| Formula | Space group | Case | Method | Remark | Result |
|---|---|---|---|---|---|
| rhombohedral GaInP<sub>2</sub> | R-3m, rhombohedral | - | DFT (PBEsol) | - | DOS near E<sub>F</sub> (about ±0.2 eV) 0.535 states/eV per atom; Fermi velocity averaged over the Fermi surface 7.067 10⁵ m/s |
| rock-salt SnAs | Fm-3m | (001) surface, 14.3 Å film | WC | doubtful | DOS near E<sub>F</sub> (about ±0.2 eV) 0.406 states/eV per atom |
| trigonal Pt<sub>3</sub>SSe<sub>2</sub>Te<sub>3</sub> | P3m1, trigonal | - | PBE+D3(BJ) | - | DOS near E<sub>F</sub> (about ±0.2 eV) 0.331 states/eV per atom |
| (100) orthorhombic ZrHfC surface | Pmn2<sub>1</sub>, orthorhombic | film thickness 6.6 Å | DFT-LDA | - | DOS near E<sub>F</sub> (about ±0.2 eV) 0.711 states/eV per atom |
| (110) tetragonal Al<sub>2</sub>RhCo surface | P4/mmm, tetragonal | film thickness 10.4 Å | r2SCAN+rVV10 | - | DOS near E<sub>F</sub> (about ±0.2 eV) 0.297 states/eV per atom; spin polarization around the Fermi energy -18.54 %; largest on-site spin moment 1.137 μ_B |
| (111) L12 AuPd<sub>3</sub> surface | Pm-3m, cubic | film thickness 6.8 Å | DFT (PBE) | - | DOS near E<sub>F</sub> (about ±0.2 eV) 1.552 states/eV per atom |
| (11-20) trigonal NbTaC surface | P3m1, trigonal | film thickness 7.8 Å | DFT (PBEsol) | - | DOS near E<sub>F</sub> (about ±0.2 eV) 0.642 states/eV per atom |
| (010) monoclinic NiPdGe<sub>2</sub> surface | P2<sub>1</sub>/m, monoclinic | film thickness 3.5 Å | rev-vdW-DF2 | doubtful | DOS near E<sub>F</sub> (about ±0.2 eV) 0.632 states/eV per atom |
| (10-10) hexagonal PtScMgSi surface | P6<sub>3</sub>mc, hexagonal | film thickness 7.5 Å | DFT (PBEsol) | - | DOS near E<sub>F</sub> (about ±0.2 eV) 0.447 states/eV per atom |
| tetragonal CoTiZrSi<sub>2</sub> | I-4m2, tetragonal | - | r2SCAN meta-GGA | - | DOS near E<sub>F</sub> (about ±0.2 eV) 0.574 states/eV per atom; spin polarization around the Fermi energy 53.65 %; largest on-site spin moment 1.187 μ_B |
| 1T'-molybdenum ditelluride | - | two-dimensional crystal, 1L nanosheet | PBE+D3(BJ) | - | DOS near E<sub>F</sub> (about ±0.2 eV) 0.263 states/eV per atom |
| (110) orthorhombic WIrO<sub>5</sub> surface | Amm2, orthorhombic | film thickness 5.5 Å | DFT (PBE) | - | DOS near E<sub>F</sub> (about ±0.2 eV) 0.640 states/eV per atom |
| CdAl | R-3m | (10-10) surface, 6.0 Å film | PBE+D3 | doubtful | DOS near E<sub>F</sub> (about ±0.2 eV) 0.497 states/eV per atom |
| (110) rutile tungsten dioxide surface | - | film thickness 7.0 Å | DFT (PBEsol) | - | DOS near E<sub>F</sub> (about ±0.2 eV) 0.416 states/eV per atom |
| IrO2 | Pa-3 | (110) surface, 8.6 Å film | vdW-DF2 | - | DOS near E<sub>F</sub> (about ±0.2 eV) 0.674 states/eV per atom |
| Pt | Fm-3m | (001) surface, 7.9 Å film | DFT-LDA | - | DOS near E<sub>F</sub> (about ±0.2 eV) 1.910 states/eV per atom |
| (10-10) hexagonal CuBa surface | P6<sub>3</sub>/mmc, hexagonal | film thickness 3.9 Å | DFT (PBE) | doubtful | DOS near E<sub>F</sub> (about ±0.2 eV) 0.910 states/eV per atom |
| L10 GaTi | - | - | SCAN | - | DOS near E<sub>F</sub> (about ±0.2 eV) 0.587 states/eV per atom; Fermi velocity averaged over the Fermi surface 4.943 10⁵ m/s |
| Mn2RuGe | Ama2 | (100) surface, 6.1 Å film | DFT (PBE) | - | DOS near E<sub>F</sub> (about ±0.2 eV) 1.014 states/eV per atom; spin polarization around the Fermi energy 17.26 %; largest on-site spin moment 3.067 μ_B |
| (001) C49-titanium disilicide surface | - | film thickness 5.3 Å | DFT (PBEsol) | - | DOS near E<sub>F</sub> (about ±0.2 eV) 0.480 states/eV per atom |
| (010) monoclinic W<sub>3</sub>Ge<sub>2</sub>Si<sub>4</sub> surface | C2/m, monoclinic | film thickness 6.9 Å | RPBE | - | DOS near E<sub>F</sub> (about ±0.2 eV) 0.669 states/eV per atom |
| TiVGeSi3 | C2 | (100) surface, 6.2 Å film | DFT (PBE) | - | DOS near E<sub>F</sub> (about ±0.2 eV) 0.682 states/eV per atom |
| (001) orthorhombic NbTa<sub>2</sub>C<sub>3</sub> surface | Immm, orthorhombic | film thickness 4.7 Å | DFT-LDA | - | DOS near E<sub>F</sub> (about ±0.2 eV) 0.682 states/eV per atom |
| orthorhombic NiGe | Pnma | (010) surface, 3.5 Å film | DFT (PBEsol) | - | DOS near E<sub>F</sub> (about ±0.2 eV) 0.688 states/eV per atom |